DFT results

| compound | space group | functional | remark | static dielectric constant | experiment |
|---|---|---|---|---|---|
| CdI2-type cobalt bromide | - | PBE+D3 | D3 may have made this false | 10.8 | - |
| LiH (lithium hydride) | Fm-3m, #225 | DFT-PBE | - | 15.0 | static permittivity = 12.9 (table mostly at 300 K) |